{"formula": "tetragonal Al2 In1 Zn2", "sg": "#139", "case": "(100)-oriented surface, 5.9 Å thick film", "xc": "HSE", "remark": "doubtful: it includes the strain energy of another functional's geometry", "surface energy per unit area [J/m²]": 0.89}
{"formula": "tetragonal ordered AlP0.5As0.5", "sg": "#122", "case": "(110)-oriented surface, 9.8 Å thick film", "xc": "MACE-MPA-0 (machine-learned potential)", "surface energy per unit area [J/m²]": 0.75}